First-principles data

Compound  System  Method  Remark  Thermodynamic threshold energy at 0 K [eV]
gas-phase dissociative electron attachment e⁻ + SiI(OMe)3 → Si(OMe)3⁻ + I  -  ωB97M-V//ωB97X-D3(BJ)  not checked against measurements  2.09
NO⁺ + Co(CO)2(NH3) + 2e⁻ fragmentation channel of gas-phase Co(CO)2(NO)(NH3) under electron impact  -  PBE0-D3(BJ)//ωB97X-D3(BJ)  not checked against measurements  11.55
the gas-phase dissociative electron attachment e⁻ + BH3(PMe3) → BH2(PMe3)⁻ + H  -  CCSD(T)//ωB97X-D3(BJ)  not checked against measurements  3.88
electron-attachment-induced fragmentation of vapor-phase W(O)H into WO⁻ and neutral H  -  CCSD(T)//ωB97X-D3(BJ)  not checked against measurements; some of this molecule's thresholds have a large triples correction  1.64
gas-phase ion-pair formation e⁻ + AlMeBr2 → AlBr2⁻ + CH3⁺ + e⁻  -  CCSD(T)//ωB97X-D3(BJ)  not checked against measurements  10.82
gas-phase EI fragmentation SnF4(PH3) + e⁻ → [SnF3(PH3)]⁺ + F + 2e⁻  -  B2GP-PLYP-D3(BJ)//ωB97X-D3(BJ)  not checked against measurements  12.29
the gas-phase dissociative electron attachment e⁻ + SnF2I → SnF2⁻ + I  -  CCSD(T)//ωB97X-D3(BJ)  not checked against measurements  -0.61
the gas-phase dissociative electron attachment e⁻ + PtBr → Pt + Br⁻  -  ωB97M-V//ωB97X-D3(BJ)  not checked against measurements; a ground state's spin is unsure  -0.34
the gas-phase dissociative ionization e⁻ + HfO2 → HfO⁺ + O + 2 e⁻  -  r2SCAN-D4//ωB97X-D3(BJ)  not checked against measurements  13.60
the gas-phase ion-pair formation e⁻ + Mo(NtBu)Cl → MoCl⁻ + NtBu⁺ (rearranged) + e⁻  -  r2SCAN-D4//ωB97X-D3(BJ)  not checked against measurements; a ground state's spin is unsure  9.29
electron-attachment-induced fragmentation of vapor-phase C2H5 into CH3CH⁻ and neutral H  parent molecule: ethyl radical  ωB97M-V//ωB97X-D3(BJ)  not checked against measurements  4.23
gas-phase dissociative ionization e⁻ + CH2=CMeCOOMe → CH3C(CH2)CO2⁺ (as loosely held pieces) + CH3 + 2 e⁻  parent molecule: methyl methacrylate  r2SCAN-D4//ωB97X-D3(BJ)  -  12.24
dissociation of an isolated CH2FCN molecule into CHFCN and H⁻ upon capture of a free electron  parent molecule: fluoroacetonitrile  r2SCAN-D4//ωB97X-D3(BJ)  not checked against measurements  2.91
electron-attachment-induced SiH3 loss from gas-phase In(SiH3)2 giving In(SiH3)⁻  -  r2SCAN-D4//ωB97X-D3(BJ)  not checked against measurements  0.41
gas-phase dissociative electron attachment e⁻ + Ni(allyl)2 → Ni(allyl) + allyl⁻  -  r2SCAN-D4//ωB97X-D3(BJ)  not checked against measurements  3.31
gas-phase dissociative ionization e⁻ + SiH3(NHMe) → SiH2(NHMe) + H⁺ + 2 e⁻  -  PBE0-D3(BJ)//ωB97X-D3(BJ)  not checked against measurements  17.24
gas-phase dissociative electron attachment e⁻ + Ru(allyl)I(CO)2 → RuI(CO)2⁻ + allyl  -  PBE0-D3(BJ)//ωB97X-D3(BJ)  not checked against measurements  -0.29
gas-phase dissociative ionization e⁻ + RuCpEt(CO)2 → RuEt(CO)2 + Cp⁺ + 2 e⁻  -  ωB97M-V//ωB97X-D3(BJ)  not checked against measurements  12.06
gas-phase dissociative ionization e⁻ + TiF4(thf) → TiF4⁺ + THF + 2 e⁻  thf: tetrahydrofuran  B2GP-PLYP-D3(BJ)//ωB97X-D3(BJ)  not checked against measurements  15.19
gas-phase dissociative electron attachment e⁻ + ZnMeCl → ZnCl + CH3⁻  -  CCSD(T)//ωB97X-D3(BJ)  not checked against measurements  3.25
the gas-phase dissociative ionization e⁻ + TaF5(OH2) → TaF5⁺ + H2O + 2 e⁻  -  r2SCAN-D4//ωB97X-D3(BJ)  not checked against measurements  14.21
gas-phase EI fragmentation NH2Cl + e⁻ → [NH2]⁺ + Cl + 2e⁻  -  CCSD(T)//ωB97X-D3(BJ)  not checked against measurements  13.64
electron-attachment-induced fragmentation of vapor-phase MoH2Cl3 into MoHCl3⁻ and neutral H  -  PBE0-D3(BJ)//ωB97X-D3(BJ)  not checked against measurements  -0.58
electron-attachment-induced NO loss from gas-phase Fe(CO)2(NO)2 giving Fe(CO)2(NO)⁻  -  ωB97M-V//ωB97X-D3(BJ)  not checked against measurements; spin-contaminated; a ground state's spin is unsure  -0.09